Calculated properties

r²SCAN gives RuWO₄ (space group Cmmm) a unit cell dimension a of 6.765 Å, a length of lattice vector b of 6.859 Å, a c lattice constant of 2.826 Å, a ρ of 8.839 g/cm^3 and a mean nearest-neighbour (NN) spacing of 1.962 Å.